When trigonal Mg6SSe3Te2 (P3m1) is calculated with PET-OMat-S+D3(BJ) (machine-learned potential), the formation energy per atom is -1.11 eV atom⁻¹.